LAK run on ordered Hf0.75Ti0.25O2 (I-42m) finished: theoretical E_gap = 3.84 eV
PBE+D3(BJ) run on cristobalite-type GeO2 (P4_12_12), +1.6% biaxial strain in the (110) plane finished: theoretical E_gap = 3.14 eV [measured: unstrained GeO2 (rutile, P42/mnm): band gap = 4.6 eV]